Calculated properties

Crystal, Space group, Functional, Smallest first-neighbour distance of oxygen [Å], Largest O–ligand distance in the first coordination shell [Å]
Ag2ZnO2, P21/c, PBE, 1.955, 2.249